Calculated properties

A neutral missing nitrogen atom (site 2 of 2) in Ti$_{5}$FeN$_{6}$ (C2/m) (36-atom cell, from the pure elements) was studied in MACE-MPA-0 (machine-learned potential) (remark: not the ground state), where its E$_{f}$ equals 2.0 eV.
A neutral Ga vacancy (site 1 of 3) in In4Ga3Sb7 (Cm) (42-atom cell, from the pure elements) was studied in DFT-PBEsol (remark: doubtful), where its E$_{f}$ equals 2.1 eV.